DFT results

We ran DFT-r2SCAN on Ru₂NbAl (Fm-3m, no. 225) and found that its modulus of elasticity in shear is 135 GPa and its Young modulus is 342 GPa.